| Compound | System | Method | Remark | Initial-state gallium 1s core-electron binding energy minus its mean value in the film without defects [eV] | Ga 1s binding energy shift without final-state effects, relative to the same atom in the absence of the defect [eV] |
|---|---|---|---|---|---|
| amorphous ternary oxide containing indium and gallium in a mole ratio of 1 to 5 | Ga atom (bonded to 5 O; 2.76 Å from the defect) at an O vacancy (charge 0; the missing O was bonded to 3 Ga; nearest metals Ga at 1.4 Å, Ga at 1.6 Å, Ga at 2.8 Å, Ga at 3.2 Å and Ga at 3.4 Å) | r2SCAN | not checked against measurements; a learned potential made the glass; with the core hole its sign may differ | -0.09 | 0.19 |
| glassy Ga₂O₃ | Ga atom (bonded to 4 O; 3.95 Å from the defect) at interstitial H (charge -1; as H on metal; nearest metals Ga at 1.6 Å, Ga at 2.3 Å, Ga at 3.0 Å, Ga at 3.1 Å and Ga at 3.2 Å) | r2SCAN | not checked against measurements; a learned potential made the glass; usually not the lowest form at this charge; without the cell's charged background, about 0.2 eV higher per unit of positive charge; with the core hole its sign may differ | -0.14 | 0.04 |
| amorphous ternary oxide containing gallium and zinc in a mole ratio of 2 to 1 | Ga atom (bonded to 4 O; 2.71 Å from the defect) at interstitial H (charge -1; as H on metal; nearest metals Ga at 1.6 Å, Ga at 2.7 Å, Zn at 3.0 Å, Zn at 3.0 Å and Ga at 3.1 Å) | r2SCAN | not checked against measurements; a learned potential made the glass; usually not the lowest form at this charge; without the cell's charged background, about 0.2 eV higher per unit of positive charge; with the core hole its sign may differ | -0.05 | 0.02 |
| amorphous Ga-Zn oxide (Ga:Zn = 5:1) | Ga atom (with a share of the trapped electrons; neighbours O at 1.80, 1.90 and 1.96 Å; nearest metal Ga at 2.35 Å; 1.77 Å from the defect) at an O vacancy holding one H (charge -1; as H on metal; the missing O was bonded to 3 Ga; nearest metals Ga at 1.8 Å, Ga at 1.8 Å, Ga at 1.9 Å, Zn at 3.6 Å and Ga at 3.6 Å) | r2SCAN | not checked against measurements; a learned potential made the glass; metals trap two of the electrons; without the cell's charged background, about 0.2 eV higher per unit of positive charge; with the core hole its sign may differ | -0.52 | -0.34 |